With DFT-r2SCAN, we obtain for Ba$_{6}$Lu$_{2}$W$_{3}$O$_{18}$ (space group R-3m) a bulk modulus of 123 GPa.

Calculations on KNbPSe$_{5}$ (space group C2/m) with r2SCAN+rVV10 shifted to the HSE06 gap yield a calculated onset above band gap of 0.19 eV, an onset of direct absorption at 10 per μm of 2.40 eV, a direct absorption at 589 nm of 1.0 per μm and an efficiency of an ideal solar cell 0.5 μm thick by direct absorption of 26.9 %.

Calculations on IrB (space group P-6m2) with DFT-r2SCAN yield an electrons per atom (filled shells, Ir 5d) of 7.8, a band centre from the Fermi level (filled shells, Ir 5d) of -4.47 eV, an electrons per atom (filled shells, B 2p) of 2.4 and a band centre from the Fermi level (filled shells, B 2p) of -5.47 eV.

Calculations on RbY(SeO$_{3}$)Cl$_{2}$ (space group P-1) with DFT-r2SCAN yield a gap slope with pressure of -72.5 meV/GPa, a calculated gap slope with log volume of 1.67 eV and a hydrostatic bulk modulus of 23.1 GPa.

Calculations on Ag5Al2 (space group P-1) with DFT-r2SCAN yield an absorption of a small sphere in water (400 to 700 nm) of 19 μm²/μm³ and an absorption of a small sphere in water (700 to 1350 nm) of 2.9 μm²/μm³.

Calculations on Ba$_{2}$YTi$_{3}$O$_{8}$ (space group P4/mmm) with r2SCAN+U yield an electrons per atom (filled shells, O 2p) of 5.0 and a band centre from the Fermi level (filled shells, O 2p) of -5.60 eV.

With DFT-r2SCAN, we obtain for Hf$_{3}$Ti$_{2}$Al$_{4}$ (space group C2/m) a states at the Fermi level of 0.61 per eV per atom.

Calculations on Ni$_{5}$SbSe$_{2}$ (space group I4/mmm) with r2SCAN+rVV10 yield a unscreened plasma energy of free electrons of 3.56 eV, a least unscreened plasma energy over polarisations of 1.40 eV, a lowest plasmon of 18.50 eV, a plasmonic quality −ε1/ε2 at 633 nm of 0.35, a sunlight absorbed by an opaque piece of 42 % and a daylight through a 10 nm film of 31 %.

With DFT-r2SCAN, we obtain for the 121Sb Mössbauer spectrum of Y4C2BiSb (space group P-6m2) an isomer shift against InSb (Sb) of -0.28 mm/s, a quadrupole coupling (Sb) of 13.67 mm/s, a field gradient Vzz (Sb) of -31.2 ×10²¹ V/m² and a field gradient's asymmetry (Sb) of 0.00.

Calculations on CaCo12B6 (space group R-3m) with DFT-r2SCAN yield a formation energy of -0.19 eV per atom.

With r2SCAN+rVV10, we obtain for Cu$_{2}$GeTe$_{3}$ (space group Imm2) a shear modulus of 25.3 GPa, a Young's modulus of 66.4 GPa, a Poisson ratio of 0.31, a density of 6.11 g/cm³, a hydrostatic bulk modulus of 58.5 GPa and a universal anisotropy index of 0.83. In the lab, Cu2GeTe3 (tetragonal) shows a density of 6.13 g/cm³ (X-ray density, X-ray diffraction).

With DFT-r2SCAN, we obtain for Sc$_{3}$Zn$_{3}$N (space group Fd-3m) a states at the Fermi level per eV per atom of its element (Sc 3d) of 0.69, a states at the Fermi level per eV per atom of its element (Zn 3d) of 0.012 and a states at the Fermi level per eV per atom of its element (N 2p) of 0.050.